compound  space group  system  theory  remark  result
CH4 on Al-terminated RuAl(100) with a preadsorbed CH3 density of 5.6 × 10¹⁴ cm⁻²  -  1.07 nm² cell  rev-vdW-DF2  -  Bader charge on the adsorbate (net) -0.01 e; adsorption-induced work function change -0.09 eV; upper end of the adsorbate's harmonic vibrational spectrum 3062 cm-1
N_O defect in a-In-Ga-Zn-O with a cation ratio of In:Ga:Zn = 2:3:1  -  at an O site originally bonded to Ga at 1.98 Å, In at 2.14 Å, In at 2.20 Å, In at 2.28 Å  r2SCAN meta-GGA  a learned potential made the glass; not checked against measurements, and a related check on crystals missed; one site in one model  ε(+/-) − Ev 0.69 eV
rocksalt-structured AlN with substitutional B at a cation fraction of 12.5%  -  stress-free, one quasi-random Al42B6N48 cell  r2SCAN+rVV10  -  mean Bader charge on Al atoms 2.54 e; mean Bader charge on B atoms 2.26 e; mean Bader charge on N atoms -2.51 e
a-In-Zn-O (cation ratio In:Zn = 1:3)  -  O atom (bonded to 2 In and 2 Zn; 3.34 Å from the defect) at an O vacancy (charge 0; the missing O was bonded to 3 In and 1 Zn; nearest metals In at 2.0 Å, In at 2.0 Å, In at 2.7 Å, Zn at 2.7 Å and Zn at 2.9 Å)  r2SCAN meta-GGA  such values missed their lab check; a learned potential made the glass; it may ionize in a larger cell  ¹⁷O quadrupolar coupling constant C_Q 3.29 MHz; asymmetry parameter of the nuclear quadrupole interaction 0.45
NiSbSe  P213  r2SCAN structure  HSE06 + Boltzmann transport with a constant mean free path  not checked against measurements  orbital magnetoresistance with the field perpendicular to the current (three-axis average, field × mean free path = 100 T nm) 1.2 %; orbital magnetoresistance with the field perpendicular to the current (three-axis average, field × mean free path = 1000 T nm) 53 %; longitudinal Lorentz-force magnetoresistance Δρ/ρ0 (three-axis mean, B × mean free path = 100 T nm) 0.83 %; longitudinal Lorentz-force magnetoresistance Δρ/ρ0 (three-axis mean, B × mean free path = 1000 T nm) 26 %
a-In-Zn-O (cation ratio In:Zn = 1:1)  -  Zn atom (bonded to 4 O; 2.29 Å from the defect) at interstitial H (charge -1; as H on metal; nearest metals In at 1.8 Å, Zn at 2.3 Å, Zn at 2.7 Å, Zn at 2.9 Å and Zn at 3.0 Å)  r2SCAN meta-GGA  such values missed their lab check; a learned potential made the glass; usually not the lowest form at this charge; includes a lasting rearrangement of the glass  QCC C_Q for Zn-67 30.0 MHz; asymmetry parameter of the nuclear quadrupole interaction 0.69
Ta  Im-3m, cubic  step along [1-11] on the (110) surface, unreconstructed, one layer high, from the vicinal (5 4 -1) surface with terraces 12.1 Å wide, for the Ta atom with 8 neighbours within 3.41 Å  DFT (PBEsol)  -  outward relaxation perpendicular to the vicinal surface relative to the bulk-terminated position -0.21 Å; mean bond strain with respect to the bulk crystal -3.1 %; mean energy of the filled d states (EF set to zero) -1.53 eV
wurtzite ZnO doped with 16.7% Be on the cation sites  -  stress-free, one quasi-random Zn40Be8O48 cell, uniform polarization reversal through the layered hexagonal structure  HSE06 on r2SCAN+rVV10 geometries  -  theoretical electronic band gap (at the transition state) 3.17 eV